Computed values

| crystal | space group | system | theory | calculated Eg (direct) [eV] |
|---|---|---|---|---|
| 2H-CuYO2 | P63/mmc | -1% biaxial strain parallel to (0001) | DD-PBE0 | 4.496 |